Computed values

A Ga atom (with a share of the trapped electrons; neighbours O at 1.87, 1.94 and 1.99 Å; nearest metal Ga at 2.57 Å; 1.54 Å from the defect) at an O vacancy (charge 0; the missing O was bonded to 1 In and 2 Ga; nearest metals Ga at 1.4 Å, Ga at 1.5 Å, In at 3.3 Å, In at 3.4 Å and Ga at 3.5 Å) in amorphous InGaZnO_x (In/Ga/Zn molar ratio 1/2/1) was studied in r2SCAN (remark: not checked against measurements; a learned potential made the glass; includes a lasting rearrangement of the glass; with the core hole its sign may differ), where its Ga 1s binding energy shift without final-state effects, relative to the Ga average in the defect-free film equals 0.06 eV and its Ga 1s binding energy shift in the initial-state approximation, relative to the same atom without the defect equals 0.11 eV.